{"formula": "ZnO", "sg": "R3m", "case": "-3% biaxial strain in the (10-10) plane, other dimensions held", "xc": "GGA-PBEsol", "mean electron effective mass [electron masses]": 0.14, "experimental value": "unstrained ZnO (P63mc): electron mass = 0.27 m_e (mean value)"}
{"formula": "W8Re", "sg": "I4/mmm", "xc": "GFN1-xTB (tight binding)", "elastic constant C44 [GPa]": 144.1, "Poisson's ratio (Hill average)": 0.303, "longitudinal speed of sound in a polycrystal [km/s]": 4.812, "transverse speed of sound in a polycrystal [km/s]": 2.556, "elastic Debye temperature [K]": 330.8}
{"formula": "K2NiPbO4", "sg": "P2/m", "case": "spins alternating (010) planes", "xc": "r²SCAN", "largest spin moment on one atom [μB]": 1.676, "energy relative to the ferromagnetic start [meV per Ni atom]": 0.49}
{"formula": "Li3AuTe2", "sg": "I4132", "xc": "GGA-PBEsol", "volume [Å³ per atom]": 22.1}
{"formula": "HgCdSeTe", "sg": "P3m1", "xc": "Stillinger-Weber (force field)", "elastic constant C44 [GPa]": 17.81, "Poisson's ratio (Hill average)": 0.315, "longitudinal speed of sound in a polycrystal [km/s]": 3.234, "transverse speed of sound in a polycrystal [km/s]": 1.680, "elastic Debye temperature [K]": 178.5}
{"formula": "CuNiO2", "sg": "C2/m", "case": "spins 120° spiral", "xc": "r²SCAN", "largest spin moment on one atom [μB]": 1.554, "energy relative to the parallel start [meV per Ni atom]": 50.70}
{"formula": "alpha-MnMoO4-type CrVO4", "xc": "GGA-PBEsol", "net magnetic moment [μB per atom]": 0.50}
{"formula": "BaSr5Au4Zn4As8", "sg": "C2/m", "xc": "SevenNet-0 (machine-learned potential)", "volume [Å³ per atom]": 25.1}
{"formula": "Ti", "sg": "P6/mmm", "case": "-0.5% uniaxial strain along [0001]", "xc": "HSE12s", "remark": "doubtful: the average over energy may be far from the value at the Fermi level itself, and can even change the other way", "density of states within about 0.2 eV of the Fermi level [states/eV per atom]": 0.485}
{"formula": "SrPdCuGe2", "sg": "I-4m2", "xc": "MACE-MPA-0 (machine-learned potential)", "remark": "without LO-TO splitting", "highest zone-center phonon frequency [cm⁻¹]": 177}
{"formula": "Sn6GeSi5", "sg": "P3m1", "xc": "TASK", "calculated band gap [eV]": 0.00}
{"formula": "Ir2Co3PtAl2", "sg": "Pmmm", "xc": "HSE", "remark": "doubtful: it includes the strain energy of another functional's geometry", "formation energy [eV per atom]": -0.59}
{"formula": "Zr2Si", "sg": "P-62m", "xc": "rMS-RPBEl", "remark": "doubtful: it includes the strain energy of another functional's geometry", "energy relative to the P4/nmm structure [meV/atom]": -65.78}
{"formula": "ZrP2O6F2", "sg": "P-3m1", "xc": "r²SCAN+D3(BJ)", "mean electron effective mass [electron masses]": 1.12}
{"formula": "wolframite-type NiMoO4", "xc": "PBEsol+SOC", "net magnetic moment [μB per atom]": 0.33}
{"formula": "HfTiVTe6", "sg": "P3m1", "xc": "MS-PBEl", "remark": "doubtful: it includes the strain energy of another functional's geometry", "formation energy [eV per atom]": -0.62}
{"formula": "Cd3BeS4", "sg": "R-3m", "xc": "r²SCAN", "density [g/cm³]": 5.367, "mean distance to the nearest neighbour [Å]": 2.606, "lattice constant a [Å]": 3.700, "lattice constant c [Å]": 37.15, "mean distance from the Be site to its 6 nearest neighbours [Å]": 2.466}
{"formula": "ordered Sn0.5Ge2.5N4", "sg": "F-43m", "xc": "GGA-PBEsol", "volume [Å³ per atom]": 10.5}
{"formula": "MnSn2", "sg": "P4/mmm", "xc": "LDA", "remark": "not the ground state", "net magnetic moment [μB per atom]": 0.95}
{"formula": "AuNiSn", "sg": "P-62m", "case": "+1.6% biaxial strain in the (11-20) plane", "xc": "GGA-PBEsol", "density of states within about 0.2 eV of the Fermi level [states/eV per atom]": 0.542, "mean in-plane stress, positive in tension [GPa]": 0.916}
{"formula": "LiZn2SbSe4", "sg": "I-42m", "xc": "GGA-PBEsol", "formation energy [eV per atom]": -0.52}
{"formula": "TaZn7", "sg": "Fm-3m", "case": "+1.5% uniaxial strain along [111]", "xc": "HSEsol", "density of states within about 0.2 eV of the Fermi level [states/eV per atom]": 0.180}
{"formula": "Ta3W13", "sg": "Amm2", "case": "+2% uniaxial strain along [010]", "xc": "r²SCAN", "density of states within about 0.4 eV of the Fermi level [states/eV per atom]": 0.365, "energy relative to the unstrained cell [meV/atom]": 6.817, "uniaxial stress, positive in tension [GPa]": 6.789}
{"formula": "MgHg5SeTe5", "sg": "P3m1", "xc": "HSE", "calculated smallest direct gap [eV]": 0.204}